Calculated properties

Within AM05, silicon carbide (P63/mmc) (remark: doubtful: it includes the strain energy of another functional's geometry) is found to have a structural energy difference relative to the P63mc form of 674.3 meV atom⁻¹.